AlGa3P2Sb2 (Pm) by SCAN (remark: doubtful: the gap is so narrow that the bands may be crossed or inverted) -> calculated E_gap 0.10 eV
AuBi2Sb (R-3m), (10-10) surface, 7.4 Å film by HSE06 -> calculated E_gap 0.00 eV